Relaxed structures from a DFT study of atomic Rh adsorbed on Al/Rh-terminated RhAl(110) precovered with 7.9 P per nm²

They can include metastable forms and reference structures, such as a clean host or a free molecule. Learned potentials proposed many of the starting structures, and made any amorphous part.

A slab (Al32P8Rh33), relaxed in rev-vdW-DF2 with the first 32 atoms held:
73
Lattice="10.3569 0 0 -3.4523 9.7646 0 0 0 22.5" pbc="T T F"
Rh 0.863 1.221 6
Al 3.452 1.221 6
Rh 6.042 1.221 6
Al 8.631 1.221 6
Al 0 3.662 6
Rh 2.589 3.662 6
Al 5.178 3.662 6
Rh 7.768 3.662 6
Rh -0.863 6.103 6
Al 1.726 6.103 6
Rh 4.315 6.103 6
Al 6.905 6.103 6
Al -1.726 8.544 6
Rh 0.863 8.544 6
Al 3.452 8.544 6
Rh 6.042 8.544 6
Al 0 0 8.114
Rh 2.589 0 8.114
Al 5.178 0 8.114
Rh 7.768 0 8.114
Rh -0.863 2.441 8.114
Al 1.726 2.441 8.114
Rh 4.315 2.441 8.114
Al 6.905 2.441 8.114
Al -1.726 4.882 8.114
Rh 0.863 4.882 8.114
Al 3.452 4.882 8.114
Rh 6.042 4.882 8.114
Rh -2.589 7.324 8.114
Al 0 7.324 8.114
Rh 2.589 7.324 8.114
Al 5.179 7.324 8.114
Rh 0.86 1.217 10.183
Rh 6.029 1.228 10.208
Al 8.626 1.225 10.23
Rh 2.592 3.666 10.183
Al 5.183 3.658 10.23
Rh 7.78 3.654 10.208
Rh -0.852 6.094 10.208
Al 1.721 6.105 10.23
Rh 4.327 6.12 10.226
Al 6.917 6.094 10.247
Al -1.721 8.542 10.23
Rh 6.029 8.527 10.226
Rh 0.852 8.553 10.208
Al 3.44 8.553 10.247
Al 3.455 1.219 10.251
Al -0.002 3.663 10.251
Rh 7.697 0.041 12.323
Al 1.726 2.441 12.269
Rh 9.463 2.389 12.341
Rh 4.346 2.493 12.34
Rh 6.112 4.841 12.323
Rh 0.901 4.928 12.34
Al 3.478 4.919 12.268
Rh -2.527 7.271 12.323
Rh 2.527 7.376 12.323
Rh -0.901 9.719 12.34
Al 6.879 9.729 12.268
Al 5.132 0.033 12.425
Al 6.904 2.441 12.416
Al -1.68 4.85 12.425
Al 0 7.324 12.416
Al 5.178 7.323 12.552
P 9.872 1.281 14.416
P 3.937 3.601 14.415
P 2.082 4.912 14.415
P -2.082 9.736 14.415
P 5.586 5.107 14.569
P 2.953 6.969 14.569
P 7.404 7.679 14.569
P 4.77 9.54 14.569
Rh 5.178 7.324 15.082

A slab (Al32P8Rh33), relaxed in rev-vdW-DF2 with the first 32 atoms held:
73
Lattice="10.3569 0 0 -3.4523 9.7646 0 0 0 22.5" pbc="T T F"
Rh 0.863 1.221 6
Al 3.452 1.221 6
Rh 6.042 1.221 6
Al 8.631 1.221 6
Al 0 3.662 6
Rh 2.589 3.662 6
Al 5.178 3.662 6
Rh 7.768 3.662 6
Rh -0.863 6.103 6
Al 1.726 6.103 6
Rh 4.315 6.103 6
Al 6.905 6.103 6
Al -1.726 8.544 6
Rh 0.863 8.544 6
Al 3.452 8.544 6
Rh 6.042 8.544 6
Al 0 0 8.114
Rh 2.589 0 8.114
Al 5.178 0 8.114
Rh 7.768 0 8.114
Rh -0.863 2.441 8.114
Al 1.726 2.441 8.114
Rh 4.315 2.441 8.114
Al 6.905 2.441 8.114
Al -1.726 4.882 8.114
Rh 0.863 4.882 8.114
Al 3.452 4.882 8.114
Rh 6.042 4.882 8.114
Rh -2.589 7.324 8.114
Al 0 7.324 8.114
Rh 2.589 7.324 8.114
Al 5.179 7.324 8.114
Rh 0.856 1.224 10.194
Rh 6.038 1.223 10.217
Al 8.62 1.223 10.249
Rh 2.583 3.672 10.2
Al 5.186 3.659 10.236
Rh 7.772 3.657 10.219
Rh -0.855 6.092 10.224
Al 1.711 6.098 10.221
Rh 4.336 6.095 10.202
Al 6.921 6.096 10.244
Al -1.715 8.543 10.23
Rh 6.037 8.533 10.201
Rh 0.85 8.553 10.207
Al 3.457 8.563 10.203
Al 3.458 1.228 10.252
Al -0.01 3.654 10.261
Rh 2.535 7.361 12.218
Rh 2.593 0.003 12.313
Rh 7.732 0.005 12.319
Al 1.731 2.444 12.345
Rh 4.376 2.473 12.321
Al 3.437 4.91 12.309
Rh 6.077 4.855 12.332
Rh -2.497 7.326 12.315
Al 5.19 7.298 12.345
Al 6.904 9.761 12.283
Al 5.15 0.035 12.433
Rh 9.429 2.407 12.371
Rh 0.848 4.883 12.357
Al 8.627 4.865 12.43
Al 6.899 2.433 12.454
Al 0.007 7.339 12.486
P 1.739 6.419 14.334
P 3.808 3.471 14.427
P 5.015 5.379 14.391
P 7.396 8.267 14.398
P 5.333 9.248 14.402
P 1.622 0.444 14.484
P -0.421 1.562 14.528
Rh 3.927 7.33 14.516
P 1.651 4.148 14.554

A slab (Al32P8Rh33), relaxed in rev-vdW-DF2 with the first 32 atoms held:
73
Lattice="10.3569 0 0 -3.4523 9.7646 0 0 0 22.5" pbc="T T F"
Rh 0.863 1.221 6
Al 3.452 1.221 6
Rh 6.042 1.221 6
Al 8.631 1.221 6
Al 0 3.662 6
Rh 2.589 3.662 6
Al 5.178 3.662 6
Rh 7.768 3.662 6
Rh -0.863 6.103 6
Al 1.726 6.103 6
Rh 4.315 6.103 6
Al 6.905 6.103 6
Al -1.726 8.544 6
Rh 0.863 8.544 6
Al 3.452 8.544 6
Rh 6.042 8.544 6
Al 0 0 8.114
Rh 2.589 0 8.114
Al 5.178 0 8.114
Rh 7.768 0 8.114
Rh -0.863 2.441 8.114
Al 1.726 2.441 8.114
Rh 4.315 2.441 8.114
Al 6.905 2.441 8.114
Al -1.726 4.882 8.114
Rh 0.863 4.882 8.114
Al 3.452 4.882 8.114
Rh 6.042 4.882 8.114
Rh -2.589 7.324 8.114
Al 0 7.324 8.114
Rh 2.589 7.324 8.114
Al 5.179 7.324 8.114
Rh 0.855 1.219 10.186
Rh 6.029 1.216 10.235
Al 8.614 1.222 10.245
Al 5.182 3.644 10.243
Rh 7.779 3.642 10.193
Al -0.005 3.666 10.239
Rh 2.588 3.67 10.186
Rh -0.84 6.099 10.193
Al 1.72 6.118 10.246
Rh 4.312 6.107 10.206
Al 6.935 6.081 10.225
Al -1.708 8.547 10.243
Rh 6.036 8.546 10.206
Rh 0.864 8.558 10.235
Al 3.443 8.551 10.25
Al 3.448 1.224 10.28
Al 1.721 2.445 12.282
Rh 9.458 2.405 12.325
Rh 6.153 4.807 12.297
Rh 0.885 4.928 12.324
Al 3.466 4.928 12.293
Rh -2.481 7.244 12.297
Al 5.258 7.267 12.25
Al 6.866 9.736 12.292
Rh 7.721 0.021 12.382
Al 5.105 0.052 12.447
Rh 4.33 2.516 12.374
Al -1.676 4.847 12.414
Rh 2.555 7.361 12.382
Rh -0.929 9.725 12.374
Al 6.898 2.418 12.456
Al 0.02 7.337 12.457
P 5.276 5.401 14.381
P 7.023 7.871 14.38
P 1.203 0.019 14.454
P 9.764 1.471 14.469
P 3.836 3.739 14.454
P 1.868 4.948 14.469
Rh 4.649 7.697 14.502
P 7.9 0.287 14.704
P 2.362 7.102 14.704
